Calculations on orthorhombic BaPdZn2 in #63 with LDA (remark: doubtful: it includes the strain energy of another functional's geometry) yield an E_f of -0.42 eV per atom.